| Compound | Space group | Theory | Volume [Å³/atom] |
|---|---|---|---|
| La3Zn2Ga | Cmmm | r2SCAN+D3(BJ) | 26.1 |
| NaAuBr2 | R-3m, no. 166 | DFT (r2SCAN) | 32.4 |
| magnesium polonide | F-43m, no. 216 | DFT (r2SCAN) | 36.9 |
| scandium orthoniobate | Cmcm, no. 63 | DFT-PBEsol | 14.1 |
| Sc8BiSbTe6 | Immm | DFT (r2SCAN) | 25.8 |
| NbAu4 | R-3m | MACE-MPA-0 (machine-learned potential) | 18.0 |
| Fe2Co3Ni2 | R3m, no. 160 | DFT-PBEsol | 10.6 |
| Zn5In2Te4Se4 | C2, no. 5 | PET-OMAD-S+D3(BJ) (machine-learned potential) | 26.1 |
| Zn2ZrF8 | C2/m, no. 12 | PET-MAD-S 1.6 (machine-learned potential) | 12.7 |
| Fe4PtNi | P2/m | PET-OMat-S (machine-learned potential) | 12.3 |
| WMo2Al8 | C2/m, no. 12 | DFT (r2SCAN) | 14.9 |
| Ba2Sn3O8 | C2/m | PBEsol+D3 | 16.2 |
| Fe4Co4Si3Ge | Pm, no. 6 | PET-OMat-S (machine-learned potential) | 11.1 |
| Sc3AgIn2 | P-3m1, no. 164 | DFT (r2SCAN) | 21.6 |
| Al4Sb3P | P-43m | hybrid DFT (HSE06) | 26.9 |
| WRuB4 | P-6m2, no. 187 | DFT-PBEsol | 9.1 |
| CuInGaTe4 | P222, no. 16 | DFT (r2SCAN) | 31.4 |
| HfTa5Mo4 | P4/mmm | MACE-MPA-0 (machine-learned potential) | 17.5 |
| LiNaPb2Br6 | R3 | PET-OMat-S+D3(BJ) (machine-learned potential) | 30.6 |
| Al3In5P2Sb6 | Pm | PET-OMat-S (machine-learned potential) | 31.4 |
| Zn2ZrTi2SnO10 | Cm, no. 8 | rigid-ion Morse (force field) | 12.4 |
| Au4InSnSb2 | I4/mmm, no. 139 | DFT-PBEsol | 22.5 |
| Ta3TiC2Sn2 | P3m1, no. 156 | DFT (r2SCAN) | 15.5 |
| Li2HfBr6 | P-31m, no. 162 | r2SCAN+D3(BJ) | 26.3 |